Calculated properties

Task: estimate the ωB97M-V/SMD//B3LYP-D4 with no outer waters result for aqueous [Cd(C3H2O4)2(H2O)3]²⁻ (octahedral, singlet, ligand bound by 3 carboxyl O; ligand, in any protonation state: malonate).
Answer: minimum WBI of the Cd–O bonds to the ligand's carboxyl donor atoms 0.12, maximum bond order (Wiberg) between Cd and a coordinated carboxyl O 0.13, smallest Cd–O(water) Wiberg bond index (WBI) 0.08 and maximum cadmium–water bond order (Wiberg) 0.10